Computed values

Within HISS, Pb$_3$SrO$_4$ (Cmmm) is found to have a calculated band gap of 0.8 eV.
Ba$_2$ScFeO$_6$ (Fm$\bar{3}$m) was studied in PBEsol+DMFT (remark: not the ground state), where its calculated band gap equals 1.8 eV.
Within HSE06 hybrid DFT, Ir3Mg (Cmmm) (on the lattice of Ir3Zn) is found to have a calculated band gap of 0.0 eV.
Ti$_6$BAs$_2$ (P$\bar{6}$2m) (on the lattice of Ti6BP2) was studied in r2SCAN+rVV10, where its calculated band gap equals 0.0 eV.
Ca$_2$Co$_2$BSi (Immm) was studied in HSE06 hybrid DFT, where its calculated band gap equals 0.0 eV.
Ba$_3$MgN$_2$O (P4/mmm) was studied in DFT (PBEsol) (remark: doubtful: the gap is so narrow that the bands may be crossed or inverted), where its calculated band gap equals 0.0 eV.
MgCdZnSe$_3$ (Cm) was studied in r2SCAN+rVV10, where its calculated band gap equals 1.6 eV.
PdIn$_2$ (P4/nmm) was studied in r2SCAN+SOC, where its calculated band gap equals 0.0 eV.
Within RS-DDH, CsKPb$_2$O$_3$ (C2) is found to have a calculated band gap of 3.1 eV.
half-Heusler TiPtGe (at 3 GPa) was studied in evGW0@r2SCAN, where its calculated band gap equals 1.4 eV.
Zr$_2$Ni$_2$Sn (Cmmm) was studied in r2SCAN+SOC, where its calculated band gap equals 0.0 eV.
Within HSE12s+SOC, TiZrGe (P4/nmm) is found to have a calculated band gap of 0.0 eV.
Within HSE06 hybrid DFT, YZn3InO6 (R3m) is found to have a calculated band gap of 2.4 eV.
MgCd$_5$S$_4$Se$_2$ (Cm) was studied in AM05, where its calculated band gap equals 1.3 eV.
Within HSE06 hybrid DFT, CsRb2Na3Bi2 (R-3m) is found to have a calculated band gap of 0.5 eV.
ordered Ba$_{1.5}$Sr$_{0.5}$HfS$_4$ (C2) was studied in HSE06 hybrid DFT, where its calculated band gap equals 3.9 eV.